Silver replacing copper (Ag_Cu) in copper metasilicate in Pmma (1 in 8) was studied in rVV10 (remark: not the ground state), where its substitution energy equals 1.62 eV.
Within evGW@r²SCAN, alpha-calcium pentafluoroaluminate in C2/c is found to have a calculated E_gap of 12.90 eV.
Within r²SCAN, a film with its surfaces parallel to the (100) planes of Sn₄CoMn (about 10 Å thick, with In for the outermost Sn) is found to have a mean density of states in a window of roughly ±0.2 eV centred on E_F of 0.473 states/eV per atom, a spin polarisation in the vicinity of the Fermi level of -26.16 % and a largest on-site spin moment of 4.129 μB.
Within r²SCAN+rVV10, SnCdNaKS₄ in I4̄ (remark: doubtful: it relaxed to a cell whose proportions differ from the given one's by over 8%) is found to have an effective mass of electrons of 0.30 m_0.
Within DD-PBE0, bismuth tetroxide in P1̄ is found to have a calculated largest energy gap near the Fermi level of 2.396 eV and a calculated HOMO-LUMO gap of 2.396 eV. Experimentally, BiO2 (monoclinic, C2/c) has an optical gap of 2.0 eV (powder, UV-Vis diffuse reflectance).
Within r²SCAN, radium replacing rubidium (Ra_Rb) (next to 3 Cu, 4 K, 4 Rb and 3 Sb) in CuK₂Rb₃Sb₂ in R3̄m (1 in 12) (remark: doubtful) is found to have a substitution energy of 0.60 eV.
a (001)-oriented MnCaF₆ surface in Fm3̄m (12.1 Å film) was studied in r²SCAN, where its largest on-site spin moment equals 2.753 μB.
Within HISS, a (110)-oriented Cu₃CoSc₄ surface in P4/mmm (6.7 Å film) (remark: doubtful: it includes the strain energy of another functional's geometry) is found to have a specific surface energy of 1.55 J/m^2.
The (10-10) surface of Sr2NH in R-3m (5.4 Å film) was studied in r²SCAN, where its valence band maximum below the vacuum level equals 2.21 eV.
a (010)-oriented Zn₃MgSeTe₃ surface in Cm (6.4 Å film) was studied in HSE, where its mean NN distance equals 2.541 Å, its slab thickness between the outermost nuclei equals 4.801 Å and its closest atom–atom distance equals 2.394 Å.
a (112̄0)-oriented Cu₂NiCo surface in P3m1 (7.4 Å film) was studied in N12, where its mean density of states in a window of roughly ±0.2 eV centred on E_F equals 0.979 states/eV per atom, its spin polarisation in the vicinity of the Fermi level equals -62.58 % and its largest on-site spin moment equals 1.689 μB.
Hf substituting for Zn in Cu2ZnSnS4 in I-4 (1 in 5) was studied in r²SCAN, where its cell parameter a equals 5.434 Å, its unit-cell parameter c equals 11.00 Å, its doped-site bond distance d_avg, averaged over the 4 nearest neighbours equals 2.407 Å and its atomic volume change ΔΩ/Ω_0 equals 2.371 %.